Computed values

compound  space group  system  method  remark  result
cubic Cu  Fm-3m, No. 225  in biaxial tension in (100), equal strains in the plane, free along its normal  r2SCAN  -  tension-positive in-plane direct stress along [010] at the highest stress reached 3.48 GPa; in-plane normal stress σ ⊥ [010] at σ_max (+ for tension) 3.48 GPa; d_min(Cu–Cu) at peak stress (neighbor pairs of the unstrained lattice) 2.5 Å; length of the longest original Cu–Cu bond at the stress maximum 2.65 Å
rhombohedral LiTaO3  R3c, No. 161  LiNbO3-type structure, in biaxial tension in (10-10), equal strains in the plane, free along its normal  r2SCAN  past the first instability in r2SCAN  tension-positive in-plane direct stress along [-12-10] at the highest stress reached 10.4 GPa; in-plane normal stress σ ⊥ [-12-10] at σ_max (+ for tension) 16.4 GPa; min. Li-O distance at max. stress (neighbors defined at zero strain) 2.09 Å; longest Li-O distance at maximum stress among pairs that are neighbours in the undeformed lattice 2.72 Å; min. Ta-O distance at max. stress (neighbors defined at zero strain) 1.87 Å; longest Ta-O distance at maximum stress among pairs that are neighbours in the undeformed lattice 2.38 Å
TiN  Fm-3m  in uniaxial strain normal to (100), lateral lattice held  r2SCAN  past the first instability in r2SCAN  tension-positive in-plane direct stress along [010] at the highest stress reached 15.2 GPa; in-plane normal stress σ ⊥ [010] at σ_max (+ for tension) 15.2 GPa; min. Ti-N distance at max. stress (neighbors defined at zero strain) 2.12 Å; longest Ti-N distance at maximum stress among pairs that are neighbours in the undeformed lattice 2.43 Å
Al  Fm-3m  in biaxial tension in (100), equal strains in the plane, free along its normal  r2SCAN  -  tension-positive in-plane direct stress along [010] at the highest stress reached 7.55 GPa; in-plane normal stress σ ⊥ [010] at σ_max (+ for tension) 7.55 GPa; d_min(Al–Al) at peak stress (neighbor pairs of the unstrained lattice) 2.83 Å; length of the longest original Al–Al bond at the stress maximum 3.07 Å
cubic W  Im-3m, No. 229  in uniaxial strain normal to (100), lateral lattice held  r2SCAN  past the first instability in r2SCAN  tension-positive in-plane direct stress along [010] at the highest stress reached 38.6 GPa; in-plane normal stress σ ⊥ [010] at σ_max (+ for tension) 38.6 GPa; d_min(W–W) at peak stress (neighbor pairs of the unstrained lattice) 3.04 Å; length of the longest original W–W bond at the stress maximum 4.12 Å
cubic Mo  Im-3m, No. 229  in biaxial tension in (110), equal strains in the plane, free along its normal  r2SCAN  -  tension-positive in-plane direct stress along [001] at the highest stress reached 23.9 GPa; in-plane normal stress σ ⊥ [001] at σ_max (+ for tension) 22.5 GPa; d_min(Mo–Mo) at peak stress (neighbor pairs of the unstrained lattice) 2.66 Å; length of the longest original Mo–Mo bond at the stress maximum 3.45 Å
MoSi2  I4/mmm  C11b structure, in biaxial tension in (001), equal strains in the plane, free along its normal  r2SCAN  -  tension-positive in-plane direct stress along [100] at the highest stress reached 34.2 GPa; in-plane normal stress σ ⊥ [100] at σ_max (+ for tension) 34.2 GPa; d_min(Si–Si) at peak stress (neighbor pairs of the unstrained lattice) 2.44 Å; length of the longest original Si–Si bond at the stress maximum 2.90 Å; min. Mo-Si distance at max. stress (neighbors defined at zero strain) 2.54 Å; longest Mo-Si distance at maximum stress among pairs that are neighbours in the undeformed lattice 2.86 Å
Ta  Im-3m  in uniaxial strain normal to (110), lateral lattice held  r2SCAN  past the first instability in r2SCAN  tension-positive in-plane direct stress along [001] at the highest stress reached 23.5 GPa; in-plane normal stress σ ⊥ [001] at σ_max (+ for tension) 20.9 GPa; d_min(Ta–Ta) at peak stress (neighbor pairs of the unstrained lattice) 2.86 Å; length of the longest original Ta–Ta bond at the stress maximum 3.89 Å
GaN  P63mc  wurtzite structure, in uniaxial strain normal to (10-10), lateral lattice held  r2SCAN  -  tension-positive in-plane direct stress along [-12-10] at the highest stress reached 9.00 GPa; in-plane normal stress σ ⊥ [-12-10] at σ_max (+ for tension) 8.93 GPa; min. Ga-N distance at max. stress (neighbors defined at zero strain) 1.98 Å; longest Ga-N distance at maximum stress among pairs that are neighbours in the undeformed lattice 2.23 Å
orthorhombic TiSi2  Fddd, No. 70  C54 structure, axes b < a < c, in biaxial tension in (010), equal strains in the plane, free along its normal  r2SCAN  past the first instability in r2SCAN  tension-positive in-plane direct stress along [100] at the highest stress reached 14.8 GPa; in-plane normal stress σ ⊥ [100] at σ_max (+ for tension) 26.4 GPa; min. Ti-Si distance at max. stress (neighbors defined at zero strain) 2.64 Å; longest Ti-Si distance at maximum stress among pairs that are neighbours in the undeformed lattice 3.42 Å; d_min(Si–Si) at peak stress (neighbor pairs of the unstrained lattice) 2.55 Å; length of the longest original Si–Si bond at the stress maximum 3.15 Å